[DFT (r2SCAN)] orthorhombic LaTaO₄, Rh-on-Ta substitution (Rh(Ta)), 1 in 4 (remark: doubtful: it includes the strain energy of another functional's geometry): substitution energy E_sub = 9.2 eV
[hybrid DFT (HSE06)] triclinic Y₆P₃TeSe₂ in P1̄, Cl-on-P substitution (Cl(P)) (site 2 of 2), 1 in 9: substitution energy E_sub = 1.3 eV
[DFT (r2SCAN)] cubic HfPdAgIn in F4̄3m, Si-on-In substitution (Si(In)), 1 in 8: substitution energy E_sub = 0.6 eV
[DFT (r2SCAN)] tetragonal HfRuGa₅ in P4/mmm, Ti-on-Hf substitution (Ti(Hf)), 1 in 4: substitution energy E_sub = 0.3 eV